Simulation summary

lanthanum aluminum zirconium oxide (LaAlZrO₅) (C2) was studied in DFT (r2SCAN), where its heat of formation equals -3.6 eV per atom. Within r2SCAN+rVV10, magnesium scandium tungsten telluride (MgSc₂WTe₆) (P1) is found to have a heat of formation of -0.8 eV per atom. Within r2SCAN+U+rVV10, silver iron bromide (AgFeBr₄) (P4̄2c) is found to have a heat of formation of -0.5 eV per atom. GeIrO4 (P-421m) was studied in DFT (r2SCAN), where its heat of formation equals -1.4 eV per atom. Within DFT (r2SCAN), iron aluminum carbide (FeAl₁₅C₁₂) (R3m) is found to have a heat of formation of -0.1 eV per atom. Within r2SCAN+U, calcium nickel scandium oxide (CaNiScO₄) (P2₁/c) is found to have a heat of formation of -2.7 eV per atom. Cu₃GeO₅ (P6₃/mmc) was studied in DFT (r2SCAN), where its heat of formation equals -0.8 eV per atom. strontium lanthanum oxide (Sr₂LaO₃) (P3̄m1) was studied in DFT (r2SCAN), where its heat of formation equals -3.0 eV per atom. Ni₂FeSbO₆ (Pna2₁) was studied in r2SCAN+U, where its heat of formation equals -1.5 eV per atom. GeWO₅ (I4/mmm) was studied in r2SCAN+rVV10, where its heat of formation equals -1.8 eV per atom. Fe₆SeO₁₂ (R3̄) was studied in DFT (r2SCAN), where its heat of formation equals -1.4 eV per atom. Within r2SCAN+rVV10, SmAlSF₄ (C2/m) is found to have a heat of formation of -3.5 eV per atom.